DFT results

When the reaction MoOCl3* + H2 → MoHOCl2* + HCl on SiOCH modeled as methylated amorphous SiO$_2$ with 2.8 Si-CH$_3$ and 1.4 OH groups per nm², following O-H* + MoOCl$_4$ → O-MoOCl$_3$* + HCl (1.45 nm² cell, gas at 10 Pa) is calculated with transition-state theory on HSE06-D3(BJ)//r2SCAN+rVV10 (remark: not checked against measurements; one patch of a glass that a learned potential made; the reference surface relaxed to a lower form; the slab may have a lower form), the Arrhenius activation energy referenced to the adsorbed state at 250 °C is 1.17 eV, the log10 of the forward rate constant from the adsorbed state (s⁻¹) at 250 °C is -1.4, the log10 of the reverse rate constant in s⁻¹ at 250 °C is 4.9, the activation energy from the local Arrhenius slope for gaseous product desorption at 250 °C is 0.15 eV, the log10 k$_{des}$ (k$_{des}$ in s⁻¹) for the gaseous product at 250 °C is 12.8 and the log10 γ (γ = reaction probability per collision) at 250 °C is -13.8.
We ran vdW-DF2 on ClF$_3$ on unpassivated RuAl(110) (coverage 1.00 per nm², reacted: split into Cl (on Al and Ru), F (on Al and Ru) and 2 × F (on Al), 3 Cl-F bonds opened) (remark: the same calculation in r2SCAN+rVV10 missed its lab check) and found that its reactive adsorption energy from the gas (negative if exothermic) is -11.23 eV.
We ran r2SCAN on r2SCAN+rVV10 geometries on an N atom (in C6H16NSi; bonded to 2 C and Si, and to Si of the surface) of reacted SiH3(NiPr2) (split into C6H16NSi (on Co and Si) and H (on Co and Si)) on clean Si-Co-Si trilayer-terminated CoSi$_2$(111) (coverage 0.91 per nm²) (remark: other products may be lower) and found that its Bader atomic charge q(N) in the electronic ground state is -1.47 e, its net Bader charge of the core-ionized nitrogen atom, core-hole charge included is -1.30 e and its adsorbate Bader electron gain in the core-hole state (overstates charge transfer) is 0.56.
When a surface O atom (bonded to Ir, and to Si of the adsorbate; 0.8 Å above the adsorbate-free surface's top heavy atom) beside intact adsorbed SiF2 on Ir(111)-(2×2) with 0.25 ML of O in fcc sites (coverage 0.98 per nm²) is calculated with r2SCAN ΔSCF on r2SCAN+rVV10 geometries (remark: its lab check passed, but had no case like this; a bond of the surface opens), the E$_B$(O 1s) (E$_F$ = 0, calibrated to one experimental line) is 528.89 eV.
When MoO2Cl2 adsorbed on a full inhibitor layer of acetic acid (bound by AcOH + OH* → C2H3O2* + H2O; 5.4 per nm²), less one molecule per cell, on amorphous Al$_2$O$_3$ surface with an OH density of 7.2 nm⁻² (1.11 nm² cell) is calculated with optB88-vdW//r2SCAN+rVV10 (remark: not checked against measurements; one patch of a glass that a learned potential made; the reference layer relaxed to a lower form; the slab has a lower form), the energy of molecular adsorption, with negative values meaning bound is -1.13 eV.
We ran ωB97X-V on the gas-phase oxygen transfer Ru(PhEt) + N2O → RuO(PhEt) + N2 (PhEt: ethylbenzene) and found that its q$_{Hirshfeld}$(Ru) in the first reactant is 0.20 e.
We ran LAK on MoRhP (molybdenum rhodium phosphide) (space group Pnma, no. 62) (r2SCAN structure, axes b < a < c) and found that its average Fermi velocity is 3.03 ×10⁵ m/s.
We ran r2SCAN ΔSCF on an In atom (neighbours O at 1.99, 2.04, 2.06 and 2.14 Å; nearest metal Zn at 3.09 Å; 2.47 Å from the defect) at an O vacancy (charge +2; the missing O was bonded to 2 In and 1 Ga; nearest metals In at 2.3 Å, In at 2.5 Å, Ga at 3.0 Å, In at 3.2 Å and Ga at 3.4 Å) in amorphous InGaZnO$_4$ (remark: not checked against measurements; a learned potential made the glass; without the cell's charged background, about 0.2 eV higher per unit of positive charge) and found that its In 3d core-level binding energy shift relative to the In average in the defect-free film is 0.71 eV.